Computed values

Formula, Space group, Case, Method, Remark, Result
Mo6W5V (001) surface, "Immm, orthorhombic", 13.3 Å thick, r²SCAN+SOC, -, density of states within about 0.2 eV of the Fermi level 0.606 states/eV per atom
GaRh2CaSi (100) surface, "I4mm, tetragonal", 8.2 Å thick, HSE06, -, density of states within about 0.2 eV of the Fermi level 0.399 states/eV per atom
RuZr4 (100) surface, "I4/m, tetragonal", 11.7 Å thick, PBEsol, -, density of states within about 0.2 eV of the Fermi level 1.254 states/eV per atom
NiCo2Y3 (110) surface, "P4/mmm, tetragonal", 4.7 Å thick, r²SCAN, doubtful, density of states within about 0.2 eV of the Fermi level 0.632 states/eV per atom
Y6AsSe5 (010) surface, "C2/m, monoclinic", 12.1 Å thick, HSE06, -, density of states within about 0.2 eV of the Fermi level 0.371 states/eV per atom
HfGe2BiO8, I-4m2, "(100) surface, 3.4 Å film", HSE06, -, density of states within about 0.2 eV of the Fermi level 0.107 states/eV per atom
FeSc2Mg (110) surface, "P4/mmm, tetragonal", 6.6 Å thick, LDA, -, density of states within about 0.2 eV of the Fermi level 1.302 states/eV per atom
SrAuAs, P-6m2, "(11-20) surface, 6.6 Å film", PBEsol, -, density of states within about 0.2 eV of the Fermi level 0.218 states/eV per atom
LaAgSb2, P4/nmm, "(100) surface, 4.4 Å film", WC, doubtful, density of states within about 0.2 eV of the Fermi level 0.350 states/eV per atom
BaPdIn, P-62m, "(10-10) surface, 20.1 Å film", r²SCAN+D3(BJ), -, density of states within about 0.2 eV of the Fermi level 0.514 states/eV per atom
Ni2LaSbN (100) surface, "Cmcm, orthorhombic", 7.5 Å thick, r²SCAN, -, density of states within about 0.2 eV of the Fermi level 0.642 states/eV per atom
V4Mo3, R-3m, "(0001) surface, 6.2 Å film", r²SCAN, -, density of states within about 0.2 eV of the Fermi level 1.452 states/eV per atom
PdNbTe2, "P21/c, monoclinic", "2D form, 2-layer slab", rVV10, -, density of states within about 0.2 eV of the Fermi level 0.526 states/eV per atom
Bi2In3La (001) surface, "C2/c, monoclinic", 9.2 Å thick, r²SCAN+SOC, -, density of states within about 0.2 eV of the Fermi level 0.393 states/eV per atom
Mg4PdZn2, R-3m, -, BEEF-vdW, -, density of states within about 0.2 eV of the Fermi level 0.323 states/eV per atom
Al2Pt5Mg (100) surface, "I4/mmm, tetragonal", 4.0 Å thick, HSE06, -, density of states within about 0.2 eV of the Fermi level 0.322 states/eV per atom
Ru6WTi5, -, "(001)-oriented film, ≈13-Å-thick layer, film plane {110} in the underlying cubic frame, outermost Ru exchanged for Ir", optB88-vdW, -, density of states within about 0.2 eV of the Fermi level 0.497 states/eV per atom
GaCu2Ti (110) surface, "Fm-3m, cubic", 8.4 Å thick, r²SCAN, -, density of states within about 0.2 eV of the Fermi level 0.544 states/eV per atom
CuAg2Mg (100) surface, "I-4m2, tetragonal", 3.9 Å thick, PBEsol, -, density of states within about 0.2 eV of the Fermi level 0.392 states/eV per atom
NiPt5GeSi2, "Amm2, orthorhombic", -, HSE06, -, density of states within about 0.2 eV of the Fermi level 0.156 states/eV per atom
LaNi2SnP, -, "(100) film, about 11 Å thick (on the ordered crystal's own axes), with Ce for the outermost La", PBEsol, -, density of states within about 0.2 eV of the Fermi level 1.250 states/eV per atom; spin polarisation near the Fermi level 43.22 %; largest spin moment on one atom 0.560 μB
Sn2Al3RuY3 (10-10) surface, "P-62m, hexagonal", 6.2 Å thick, HSE03, -, density of states within about 0.2 eV of the Fermi level 0.682 states/eV per atom
ordered Hf0.8Ti0.2N (001) surface, "I4/m, tetragonal", 6.7 Å thick, HSE06, -, density of states within about 0.2 eV of the Fermi level 0.257 states/eV per atom
RhMg2Si (10-10) surface, "P63/mmc, hexagonal", 10.8 Å thick, r²SCAN+SOC, doubtful, density of states within about 0.2 eV of the Fermi level 0.373 states/eV per atom
Bi2In2Ba2P (010) surface, "C2/m, monoclinic", 6.5 Å thick, HISS, -, density of states within about 0.2 eV of the Fermi level 0.181 states/eV per atom
full-Heusler AlMn2Ti (110) surface, -, 4.2 Å thick, PBEsol+SOC, doubtful, "density of states within about 0.2 eV of the Fermi level 1.074 states/eV per atom; largest spin moment on one atom 2.657 μB; largest orbital moment on one atom, in size 0.016 μB"
In4CuAg2 (110) surface, "C2/m, monoclinic", 8.1 Å thick, PBEsol, -, density of states within about 0.2 eV of the Fermi level 0.483 states/eV per atom
TaW2Mo2, R-3m, "(10-11) surface, 11.2 Å film", LDA, -, density of states within about 0.2 eV of the Fermi level 0.805 states/eV per atom
Fe3Al2B2, Cmmm, "(100) surface, 7.2 Å film", HSE06, -, density of states within about 0.2 eV of the Fermi level 0.227 states/eV per atom; spin polarisation near the Fermi level -2.37 %; largest spin moment on one atom 2.897 μB
BaCuBiAs, P4/nmm, -, PBEsol, -, density of states within about 0.2 eV of the Fermi level 0.536 states/eV per atom
AuPdSrSi2 (100) surface, "I-4m2, tetragonal", 8.7 Å thick, LDA, -, density of states within about 0.2 eV of the Fermi level 0.585 states/eV per atom
WRhPt, Imm2, "(110) surface, 8.9 Å film", PBEsol, -, density of states within about 0.2 eV of the Fermi level 0.906 states/eV per atom